First-principles data

Q: What does HSE06 give for ordered In0.75Al0.25As0.75P0.25 (Pmm2)?
A: The crystal density is 4.967 g/cc, the average nearest-neighbor distance is 2.522 angstrom, the a-axis lattice constant is 4.193 angstrom, the cell parameter along the b axis is 8.432 angstrom, the unit-cell edge length c is 5.931 angstrom and the average distance from P to its 4 nearest neighbors is 2.506 angstrom.